Cd4Hg2STe5 (P3m1) | PBE0-1/3 | volume 33.3 A^3/atom
In₂S₂Se (R3̄m) | r2SCAN+rVV10+SOC | formation energy -0.75 eV/atom
Zn2Be3Te5 (I-4m2) | GGA-PBEsol | softest optical mode frequency at q = 0 (negative if unstable) 47.51 cm^-1
SiN₂ (Pa3̄), uniaxially strained by -1% along [111] | r2SCAN+D3(BJ) | softest optical mode frequency at q = 0 (negative if unstable) 423.4 cm^-1 | average ε_∞ 5.158 | isotropically averaged refractive index n(λ → ∞) 2.271 | birefringence Δn (n_e − n_o) -0.013